{"formula": "SrCd2As2", "sg": "R-3m, rhombohedral", "xc": "optB88-vdW", "formation energy from the elements [eV per atom]": -0.50}
{"formula": "Nb2SnS6", "sg": "P-3m1, trigonal", "xc": "mBEEF", "remark": "doubtful: it includes the strain energy of another functional's geometry", "formation energy from the elements [eV per atom]": -0.78}
{"formula": "Cd4HgTe5", "sg": "R3m", "xc": "MACE-MPA-0 (machine-learned potential)", "formation energy from the elements [eV per atom]": -0.43}
{"formula": "ZrNi2Cd3", "sg": "P6/mmm, hexagonal", "xc": "HSE06", "formation energy from the elements [eV per atom]": 0.10}